Crystal & Space group & Method & Result \\
\hline
Li(NH$_{3}$)B$_{3}$H$_{8}$ & Cc & r2SCAN+rVV10 & stiffness coefficient c$_{11}$ 16.1 GPa; stiffness coefficient c$_{12}$ 5.0 GPa; stiffness coefficient c$_{13}$ 6.3 GPa; stiffness coefficient c$_{22}$ 18.2 GPa; stiffness coefficient c$_{23}$ 9.6 GPa; stiffness coefficient c$_{33}$ 16.9 GPa \\
Nb2RuTe4 & C2/m & r2SCAN meta-GGA & stiffness coefficient c$_{46}$ 20.7 GPa \\
Mg2GeO4 & Imma & r2SCAN meta-GGA & stiffness coefficient c$_{44}$ 121 GPa; stiffness coefficient c$_{55}$ 112 GPa; stiffness coefficient c$_{66}$ 48.2 GPa \\
AgZn$_{7}$Al$_{4}$ & P$\bar{3}$m1 & r2SCAN meta-GGA & stiffness coefficient c$_{11}$ 121 GPa; stiffness coefficient c$_{12}$ 63.9 GPa; stiffness coefficient c$_{13}$ 77.0 GPa; stiffness coefficient c$_{33}$ 145 GPa; stiffness coefficient c$_{44}$ 53.2 GPa; stiffness coefficient c$_{14}$ 4.6 GPa \\
Ba2Sr2CaTi5O15 & Pm & r2SCAN meta-GGA & stiffness coefficient c$_{11}$ 241 GPa; stiffness coefficient c$_{12}$ 110 GPa; stiffness coefficient c$_{13}$ 84.0 GPa; stiffness coefficient c$_{22}$ 238 GPa; stiffness coefficient c$_{23}$ 104 GPa; stiffness coefficient c$_{33}$ 180 GPa \\
LaMgRh & Pnma & r2SCAN meta-GGA & stiffness coefficient c$_{44}$ 23.2 GPa; stiffness coefficient c$_{55}$ 24.6 GPa; stiffness coefficient c$_{66}$ 35.9 GPa \\
norbergite-type Fe$_{3}$BO$_{6}$ & - & r2SCAN+U & stiffness coefficient c$_{11}$ 316 GPa; stiffness coefficient c$_{12}$ 138 GPa; stiffness coefficient c$_{13}$ 127 GPa; stiffness coefficient c$_{22}$ 327 GPa; stiffness coefficient c$_{23}$ 133 GPa; stiffness coefficient c$_{33}$ 337 GPa \\
In3GaSb4 & P-43m & r2SCAN+rVV10 & stiffness coefficient c$_{11}$ 69.8 GPa; stiffness coefficient c$_{12}$ 36.7 GPa; stiffness coefficient c$_{44}$ 31.9 GPa \\
La$_{3}$Ir$_{7}$Pd$_{2}$ & R$\bar{3}$m & r2SCAN meta-GGA & stiffness coefficient c$_{11}$ 279 GPa; stiffness coefficient c$_{12}$ 179 GPa; stiffness coefficient c$_{13}$ 128 GPa; stiffness coefficient c$_{33}$ 305 GPa; stiffness coefficient c$_{44}$ 57.2 GPa; stiffness coefficient c$_{14}$ 16.8 GPa \\
alpha-BaZr(PO$_{4}$)$_{2}$ & - & r2SCAN meta-GGA & stiffness coefficient c$_{11}$ 71.0 GPa; stiffness coefficient c$_{12}$ 46.5 GPa; stiffness coefficient c$_{13}$ 29.8 GPa; stiffness coefficient c$_{22}$ 182 GPa; stiffness coefficient c$_{23}$ 55.6 GPa; stiffness coefficient c$_{33}$ 113 GPa \\
Tb$_{4}$Mg$_{3}$Co$_{2}$ & P2/m & r2SCAN meta-GGA & stiffness coefficient c$_{44}$ 35.5 GPa; stiffness coefficient c$_{55}$ 35.6 GPa; stiffness coefficient c$_{66}$ 29.4 GPa; stiffness coefficient c$_{15}$ 6.5 GPa; stiffness coefficient c$_{25}$ 1.6 GPa; stiffness coefficient c$_{35}$ 1.3 GPa \\
AgTaF$_{6}$ & R$\bar{3}$ & r2SCAN meta-GGA & stiffness coefficient c$_{11}$ 17.6 GPa; stiffness coefficient c$_{12}$ 3.4 GPa; stiffness coefficient c$_{13}$ 10.3 GPa; stiffness coefficient c$_{33}$ 19.4 GPa; stiffness coefficient c$_{44}$ 10.9 GPa; stiffness coefficient c$_{14}$ -5.8 GPa \\
Ti$_{4}$GeAs$_{7}$ & Pm & r2SCAN meta-GGA & stiffness coefficient c$_{11}$ 223 GPa; stiffness coefficient c$_{12}$ 65.6 GPa; stiffness coefficient c$_{13}$ 66.0 GPa; stiffness coefficient c$_{22}$ 225 GPa; stiffness coefficient c$_{23}$ 61.2 GPa; stiffness coefficient c$_{33}$ 229 GPa \\
BiSiSe$_{3}$ & R$\bar{3}$ & r2SCAN+rVV10 & stiffness coefficient c$_{11}$ 78.7 GPa; stiffness coefficient c$_{12}$ 29.7 GPa; stiffness coefficient c$_{13}$ 11.4 GPa; stiffness coefficient c$_{33}$ 27.7 GPa; stiffness coefficient c$_{44}$ 8.7 GPa; stiffness coefficient c$_{14}$ -0.2 GPa \\
La2Mg2Sb3 & C2/m & r2SCAN+rVV10 & stiffness coefficient c$_{46}$ 3.3 GPa \\
LaRhSi$_{2}$ & R$\bar{3}$m & r2SCAN meta-GGA & stiffness coefficient c$_{11}$ 217 GPa; stiffness coefficient c$_{12}$ 135 GPa; stiffness coefficient c$_{13}$ 68.9 GPa; stiffness coefficient c$_{33}$ 163 GPa; stiffness coefficient c$_{44}$ 65.5 GPa; stiffness coefficient c$_{14}$ 38.3 GPa \\
BaFe(SeO$_{4}$)$_{2}$ & P$\bar{1}$ & r2SCAN+U & stiffness coefficient c$_{24}$ -12.8 GPa; stiffness coefficient c$_{25}$ 1.2 GPa; stiffness coefficient c$_{26}$ 1.8 GPa; stiffness coefficient c$_{34}$ 0.1 GPa; stiffness coefficient c$_{35}$ 0.1 GPa; stiffness coefficient c$_{36}$ 0.2 GPa \\
SrCuF$_{4}$ & I4$_{1}$/a & r2SCAN meta-GGA & stiffness coefficient c$_{11}$ 127 GPa; stiffness coefficient c$_{12}$ 85.9 GPa; stiffness coefficient c$_{13}$ 47.9 GPa; stiffness coefficient c$_{33}$ 59.7 GPa; stiffness coefficient c$_{44}$ 23.2 GPa; stiffness coefficient c$_{66}$ 49.4 GPa \\
HoPdTl & P$\bar{6}$2m & r2SCAN meta-GGA & stiffness coefficient c$_{11}$ 141 GPa; stiffness coefficient c$_{12}$ 83.8 GPa; stiffness coefficient c$_{13}$ 78.4 GPa; stiffness coefficient c$_{33}$ 106 GPa; stiffness coefficient c$_{44}$ 35.5 GPa \\
ScTaB$_{3}$ & Cmcm & r2SCAN meta-GGA & stiffness coefficient c$_{44}$ 231 GPa; stiffness coefficient c$_{55}$ 249 GPa; stiffness coefficient c$_{66}$ 225 GPa \\
Sr$_{3}$Fe$_{2}$TiO$_{9}$ & P$\bar{3}$m1 & r2SCAN+U & stiffness coefficient c$_{11}$ 315 GPa; stiffness coefficient c$_{12}$ 98.2 GPa; stiffness coefficient c$_{13}$ 92.0 GPa; stiffness coefficient c$_{33}$ 324 GPa; stiffness coefficient c$_{44}$ 98.1 GPa; stiffness coefficient c$_{14}$ 10.2 GPa \\
BaSeS$_{3}$ & Pnma & r2SCAN+rVV10 & stiffness coefficient c$_{44}$ 20.6 GPa; stiffness coefficient c$_{55}$ 23.3 GPa; stiffness coefficient c$_{66}$ 15.1 GPa \\
GaHfTe & P4/nmm & r2SCAN meta-GGA & stiffness coefficient c$_{11}$ 163 GPa; stiffness coefficient c$_{12}$ 81.5 GPa; stiffness coefficient c$_{13}$ 59.3 GPa; stiffness coefficient c$_{33}$ 121 GPa; stiffness coefficient c$_{44}$ 67.2 GPa; stiffness coefficient c$_{66}$ 96.2 GPa \\
Mg7(HAsO4)4(AsO4)2 & P-1 & r2SCAN meta-GGA & stiffness coefficient c$_{11}$ 199 GPa; stiffness coefficient c$_{12}$ 60.0 GPa; stiffness coefficient c$_{13}$ 52.7 GPa; stiffness coefficient c$_{22}$ 178 GPa; stiffness coefficient c$_{23}$ 58.8 GPa; stiffness coefficient c$_{33}$ 144 GPa \\